According to DFT-PBEsol, the (101) surface of NaAlH4 (I41/a) (4.5 Å film) has an E_vac − E_VBM of 6.45 eV. According to EAM (force field), Ta2WMo8 (C2/m) has a volume per atom of 16.0 A^3/atom. At the DFT-r2SCAN level, an AgInSn3(100) slab (C2/m, #12) (t_film = 9.2 Å) shows a surface energy per unit area of 0.38 J/m2. According to SCAN+rVV10, Tl2HgSnS4 (C2) has a hole effective mass (harmonic mean over directions) of 0.639 mₑ. According to DFT-PBEsol, Ca6HfSe2S6 (Fm-3m, #225) has a bulk modulus B0 of 52 GPa. According to DFT-PBEsol, the (010) surface of Cu2CdSiSe3Te (Cm) (8.2 Å film) has an E_vac − E_VBM of 5.40 eV. At the DFT-PBEsol level, the (11-20) surface of SrNiCu2 (R3m) (8.2 Å film) shows a density of electronic states g(E) within roughly 0.2 eV on either side of the Fermi level of 0.469 states/eV per atom. At the DFT-r2SCAN level, neutral La on the Pd site (La_{Pd}) (site 3 of 3) in La2PtPd5 (Pbam, #55) (32-atom cell, μi = μi(pure element)) shows an energy of formation of 0.93 eV. According to DFT-HSE06, Cu3AgP4Se4 (Pm) (remark: doubtful: it includes the strain energy of another functional's geometry) has a ΔHf of -0.17 eV atom⁻¹. According to DFT-r2SCAN, CsRbCdPb (Ama2, #40) has a hole effective mass (harmonic mean over directions) of 1.347 mₑ and a mixing enthalpy with respect to Cmcm Cs2CdPb and Cmcm Rb2CdPb of 3.623 meV/atom. At the PET-OMat-S (machine-learned potential) level, InAl2AsSb2 (Imm2, #44) shows a ΔHf of -0.21 eV atom⁻¹. According to MACE-MPA-0 (machine-learned potential), a neutral Se vacancy defect (Vac_{Se}) (5-fold site) in Hf3BSe3 (P21/m, #11) (28-atom cell, μi = μi(pure element)) has an energy of formation of 3.31 eV. According to DFT-r2SCAN, an IrCoAl2(110) slab (P4/mmm, #123) (t_film = 4.1 Å) has a surface energy per unit area of 2.29 J/m2. According to TM, MAX-phase Mo2GaC has a density of electronic states g(E) within roughly 0.4 eV on either side of the Fermi level of 0.595 states/eV per atom. At the DFT (LDA) level, Ir replacing Rh (Ir_{Rh}) (13-fold site) in YSc2Rh3 (P4/mmm, #123) (sublattice concentration 1/12) shows a density of electronic states g(E) within roughly 0.4 eV on either side of the Fermi level of 0.459 states/eV per atom. According to r2SCAN+rVV10, a Ca4PdIn(001) slab (C2/c, #15) (t_film = 11.2 Å) has a vacuum work function of 2.97 eV.